We ran r²SCAN+rVV10 on PbY2I2 [R-3m] and found that its bulk modulus B is 25 GPa.

We ran r²SCAN+rVV10 on cubic pyrochlore yttrium pyrogermanate and found that its bulk modulus B is 221 GPa.

We ran r²SCAN+rVV10 on ordered Sn₀.₂₅Ge₀.₂₅Si₀.₅ [I4̄2d, no. 122] and found that its bulk modulus B is 75 GPa.

We ran r²SCAN+rVV10 on BiAgOTe [P4/nmm, no. 129] and found that its bulk modulus B is 77 GPa.

When HfTeO₅ [P2₁/c, no. 14] is calculated with DFT (r2SCAN), the bulk modulus B is 131 GPa.

We ran DFT (r2SCAN) on the osmium germanide Os₂Ge [Pnma, no. 62] and found that its bulk modulus B is 300 GPa.

We ran r²SCAN+rVV10 on ZrIn3 [I4/mmm] and found that its bulk modulus B is 89 GPa.

We ran DFT (r2SCAN) on 1T-PdS2 [P-3m1] and found that its bulk modulus B is 31 GPa.